First-principles data

ωB97M-V/SMD//B3LYP-D4 with no outer waters gives the aqueous conversion of [Ga(C2H2O2S)(H2O)4]⁺ (octahedral, singlet, ligand bound by 1 carboxyl O and 1 thiol S) to [Ga(C2H2O2S)(H2O)3]⁺ (trigonal bipyramidal, singlet, ligand bound by 1 carboxyl O and 1 thiol S) (balanced by liquid water; ligand, in any protonation state: thioglycolate) (remark: not checked against measurements) a standard Gibbs energy change at 25 °C of 6.6 kJ/mol.

HSE06 on r2SCAN geometries gives an O atom (bonded to 1 In and 3 Zn at 1.89 to 2.23 Å) in amorphous InGaZnO4 (cooled at 270 K/ps) (defect-free, quenched sample 1) (remark: such values missed their lab check; a learned potential made the glass) a quadrupole coupling C_Q of ¹⁷O of 2.18 MHz.

r²SCAN predicts that an In atom (bonded to 5 O; 3.75 Å from the defect) at an O vacancy holding one H (charge -1; as H on metal; the missing O was bonded to 3 In; nearest metals In at 1.4 Å, In at 2.1 Å, In at 2.3 Å, Zn at 2.9 Å and Zn at 3.3 Å) in non-crystalline In–Ga–Zn oxide with [In]:[Ga]:[Zn] = 4:2:3 (remark: such values missed their lab check, which had only other elements; a learned potential made the glass; it may ionize in a larger cell; metals trap two of the electrons, and in HSE06 such forms are almost never as stable as charge +1) has a quadrupole coupling C_Q of ¹¹⁵In of -215 MHz and a field-gradient asymmetry η of 0.31.

HSE predicts that O-site F in amorphous Ga-Zn mixed oxide ([Ga]:[Zn] = 1:2) (at an O site originally bonded to Ga at 1.86 Å, Ga at 1.87 Å, Zn at 2.00 Å, Fermi level at the conduction band minimum, against ½F2 and ½O2) (remark: a learned potential made the glass; not checked against measurements; one site in one model; includes a lasting rearrangement of the glass) has a formation energy (charge -1) of 0.58 eV.

r²SCAN gives polar orthorhombic (Pca21) ZrO2 with La on 6.25% of the cation sites and compensating vacancies on 1.56% of the O sites, with the dopants filling adjacent cation planes in turn, normal to the polar phase's b axis (stress-free, Zr30La2O63 cell, uniform polarization reversal through the tetragonal structure) (remark: the same calculation in r2SCAN+rVV10 missed its lab check; real films switch at far lower fields) an intrinsic coercive field from the path's steepest slope (forward) of 15.9 MV/cm and an intrinsic coercive field from the path's steepest slope (backward) of 9.2 MV/cm.

ωB97M-V//ωB97X-D3(BJ) gives gaseous Zr(OH) (name: hydroxozirconium) a ground-state spin multiplicity of 2.

LAK on r2SCAN geometries predicts that an In atom (bonded to 7 O; to 6 O without the defect; 2.54 Å from the defect) at interstitial H (charge -1; as H on metal; nearest metals In at 1.9 Å, In at 1.9 Å, In at 2.5 Å, In at 2.8 Å and Zn at 3.3 Å) in non-crystalline In–Ga–Zn oxide with [In]:[Ga]:[Zn] = 5:1:3 (remark: such values missed their lab check, which had only other elements; a learned potential made the glass; usually not the lowest form at this charge; the sign means little, as η is near 1) has a quadrupole coupling C_Q of ¹¹⁵In of 275 MHz.

HSE predicts that the complex formed by a Sn atom occupying a Ga lattice site and a N vacancy in GaN (net spin 0 μB at charge +2 and 1 μB at charge +1) has a mass-weighted displacement ΔQ between the charge states (+2/+1) of 3.12 amu^½ Å and a largest displacement of an atom between the charge states (+2/+1) of 0.20 Å.